Simulation summary

Q: What does r2SCAN on r2SCAN+rVV10 geometries give for a C atom (bonded to H, C and N; 0.5 Å below the adsorbate-free surface's top heavy atom) of intact adsorbed imidazole on amorphous HfO2 surface at a coverage of 6.7 OH per nm² (coverage 0.84 per nm²) (remark: one small patch, and a learned potential made the glass)?
A: The C Bader charge (ground state) is 0.42 e, the final-state partial charge on C from Bader analysis, including the charge of the core hole is -0.79 e and the Bader electrons gained by the adsorbate upon core-hole creation (overestimates the charge transfer) is 0.13.

Q: What does r2SCAN on r2SCAN+rVV10 geometries give for a C atom (in CO; bonded to O, and to 3 Mo of the surface) of reacted tricarbonyl(2,3-dimethylbutadiene)ruthenium (split into C8H10O2Ru (on Mo and O) and CO (on Mo)) on Mo(110)-(2×1) with 0.5 ML of O in threefold hollow sites (coverage 0.89 per nm²) (remark: other products may be lower)?
A: The C Bader charge (ground state) is 0.62 e, the final-state partial charge on C from Bader analysis, including the charge of the core hole is -0.06 e and the Bader electrons gained by the adsorbate upon core-hole creation (overestimates the charge transfer) is 1.10.

Q: What does r2SCAN on r2SCAN+rVV10 geometries give for a C atom (in C2H5; bonded to 2 H and C, and to Al of the surface) of reacted ZnEt2 (split into C2H5Zn (on O) and C2H5 (on Al)) on Al2O3(0001) (α phase, clean surface) (coverage 0.73 per nm²) (remark: other products may be lower)?
A: The C Bader charge (ground state) is -0.63 e, the final-state partial charge on C from Bader analysis, including the charge of the core hole is -1.29 e and the Bader electrons gained by the adsorbate upon core-hole creation (overestimates the charge transfer) is 0.18.

Q: What does r2SCAN on r2SCAN+rVV10 geometries give for a C atom (bonded to H, C and S, and to Ru of the surface) of intact adsorbed thiophene on O-precovered Ru(0001) (0.25 ML, hcp sites, 2×2) (coverage 0.99 per nm²) (remark: partly dissociated, with a bond stretched by over 18%; a bond of the surface opens)?
A: The C Bader charge (ground state) is -0.26 e, the final-state partial charge on C from Bader analysis, including the charge of the core hole is -1.13 e and the Bader electrons gained by the adsorbate upon core-hole creation (overestimates the charge transfer) is 0.84.

Task: estimate the r2SCAN on r2SCAN+rVV10 geometries result for a C atom (in C2H6B; bonded to 3 H and B) of reacted BMe3 (split into C2H6B (on Ir) and CH3 (on Ir)) on bare (111)-oriented iridium surface (coverage 0.98 per nm²) (remark: other products may be lower).
Answer: C Bader charge (ground state) -0.60 e, final-state partial charge on C from Bader analysis, including the charge of the core hole -1.33 e and Bader electrons gained by the adsorbate upon core-hole creation (overestimates the charge transfer) 0.57

Q: What does r2SCAN on r2SCAN+rVV10 geometries give for a C atom (in C2H4O; bonded to 3 H and C) of reacted MeCHO (inserted into a surface Si-O bond) on a-SiO2 with F coverage of 4.1 nm⁻² (coverage 0.69 per nm²) (remark: one small patch, and a learned potential made the glass; the surface is metastable, as it has a lower form; other products may be lower)?
A: The C Bader charge (ground state) is 0.10 e, the final-state partial charge on C from Bader analysis, including the charge of the core hole is -1.12 e and the Bader electrons gained by the adsorbate upon core-hole creation (overestimates the charge transfer) is 0.16.

Task: estimate the r2SCAN on r2SCAN+rVV10 geometries result for a C atom (in C2H6N; bonded to 3 H and N; one of 2 alike) of reacted ZrCp(NMe2)3 (split into C9H17N2Zr (on O and Zn) and C2H6N (on Ga)) on pristine surface of amorphous InGaZnO4 (coverage 0.86 per nm²) (remark: one small patch, and a learned potential made the glass; other products may be lower).
Answer: C Bader charge (ground state) 0.37 e, final-state partial charge on C from Bader analysis, including the charge of the core hole -0.79 e, Bader electrons gained by the adsorbate upon core-hole creation (overestimates the charge transfer) 0.14 and spread of the C 1s initial-state shifts across like atoms (highest minus lowest) 0.07 eV

Q: What does r²SCAN give for a vacancy of Si next to interstitial H in 4H-SiC (P63mc) (4H polytype, charge -3, on the Si site with 4 C at 1.88 to 1.89 Å, atom: C with 3 Si at 1.77 to 1.78 Å, 2.1 Å from the defect)?
A: The net Bader charge on C in the ground state is -2.65 e and the shift in the QTAIM atomic charge of C from its value in the defect-free crystal is 0.08 e.